Simulation summary

## Hf4GePN2 [#187], neutral P vacancy (V_P), 32-atom host supercell
rMS-RPBEl results
electronic DOS in a window of about ±0.4 eV centered on the Fermi energy: 0.393 states/eV per atom

## RuPdGaAl [#47], substitutional Hg on the Ga site (Hg_Ga), 1 out of 8
HSE12 results
electronic DOS in a window of about ±0.4 eV centered on the Fermi energy: 0.141 states/eV per atom

## HfRu2Si2 [I4/mmm], Ge substituting for Si, 1 in 10
HSE06 results
electronic DOS in a window of about ±0.4 eV centered on the Fermi energy: 0.261 states/eV per atom

## VMnAl2 [#123], substitutional Re on the Mn site (Re_Mn), 1 out of 8
LDA results
electronic DOS in a window of about ±0.4 eV centered on the Fermi energy: 0.779 states/eV per atom
spin polarization P close to the Fermi level: -1.10 %
total spin magnetic moment of the cell: 16.77 Bohr magnetons
largest atomic spin magnetic moment: 2.254 Bohr magnetons

## W3ReSSe7 [#1], substitutional Mo on the W site (Mo_W) (next to 2 S and 4 Se), 1 out of 6
GFN1-xTB (tight binding) results
remark: doubtful: it relaxed to a cell whose proportions differ from the given one's by over 8%
electronic DOS in a window of about ±0.4 eV centered on the Fermi energy: 0.214 states/eV per atom

## TaW3S4Se4 [#8], substitutional Sb on the Se site (Sb_Se) (site 4 of 4), 1 out of 8
optB86b-vdW results
electronic DOS in a window of about ±0.4 eV centered on the Fermi energy: 0.257 states/eV per atom

## Mg3Pd3Ga2 [#63]
GGA-PBEsol results
electronic DOS in a window of about ±0.4 eV centered on the Fermi energy: 0.349 states/eV per atom

## La2CrIr3P4 [#115]
GGA-PBEsol results
remark: not the ground state
electronic DOS in a window of about ±0.4 eV centered on the Fermi energy: 0.435 states/eV per atom
spin polarization P close to the Fermi level: -1.67 %
largest atomic spin magnetic moment: 2.185 Bohr magnetons

## Mg2Ga [P-62c], Sn substituting for Mg (13-fold site), 4.17% Sn
HSE12s results
electronic DOS in a window of about ±0.4 eV centered on the Fermi energy: 0.290 states/eV per atom

## ZrCu9In2 [#166]
WC results
electronic DOS in a window of about ±0.4 eV centered on the Fermi energy: 0.447 states/eV per atom

## LaGaAl [#194]
HSE06 results
electronic DOS in a window of about ±0.4 eV centered on the Fermi energy: 0.450 states/eV per atom

## Zr4Ti3N7 [#2]
HSE06 results
electronic DOS in a window of about ±0.4 eV centered on the Fermi energy: 0.314 states/eV per atom

## B2 CaHg, substitutional In on the Hg site (In_Hg), 1 out of 16
r²SCAN results
electronic DOS in a window of about ±0.4 eV centered on the Fermi energy: 0.553 states/eV per atom

## Co2Ge [#62]
GGA-PBEsol results
electronic DOS in a window of about ±0.4 eV centered on the Fermi energy: 1.123 states/eV per atom
spin polarization P close to the Fermi level: -15.26 %
largest atomic spin magnetic moment: 0.506 Bohr magnetons

## V4GeSiN2 [P-6m2], neutral V vacancy (site 2 of 2), 32-atom cell
HSE06 results
remark: doubtful: the k-mesh, or the interpolation on it, may be too coarse
electronic DOS in a window of about ±0.4 eV centered on the Fermi energy: 0.497 states/eV per atom

## Au2Cu2Sn [#127], substitutional Sb on the Sn site (Sb_Sn), 1 out of 6
HSE06 results
electronic DOS in a window of about ±0.4 eV centered on the Fermi energy: 0.216 states/eV per atom

## Pd2AgSn8 [#12]
GGA-PBEsol results
electronic DOS in a window of about ±0.4 eV centered on the Fermi energy: 0.435 states/eV per atom

## TaRh2 [#141]
EV93 results
electronic DOS in a window of about ±0.4 eV centered on the Fermi energy: 0.568 states/eV per atom

## Pt4CuSe8 [#166], neutral Pt self-interstitial (Pt_i), 26-atom host supercell
r²SCAN results
electronic DOS in a window of about ±0.4 eV centered on the Fermi energy: 0.232 states/eV per atom

## rock-salt ScN, substitutional Y on the Sc site (Y_Sc), 1 out of 27
GGA-PBEsol results
electronic DOS in a window of about ±0.4 eV centered on the Fermi energy: 0.037 states/eV per atom

## YRhPt2 [#123], neutral Y self-interstitial (Y_i), 32-atom host supercell
GGA-PBEsol results
remark: doubtful: the cell, or its vacuum, may be too small for this result
electronic DOS in a window of about ±0.4 eV centered on the Fermi energy: 0.740 states/eV per atom

## Ti2Si [#189]
r²SCAN results
electronic DOS in a window of about ±0.4 eV centered on the Fermi energy: 0.626 states/eV per atom

## Sr3Ta2O7 [#139], neutral Ta vacancy (V_Ta), 24-atom host supercell
HSEsol results
electronic DOS in a window of about ±0.4 eV centered on the Fermi energy: 0.260 states/eV per atom

## A15 Cr3Ir, substitutional Ta on the Cr site (Ta_Cr), 1 out of 24
MS-B86bl results
electronic DOS in a window of about ±0.4 eV centered on the Fermi energy: 1.321 states/eV per atom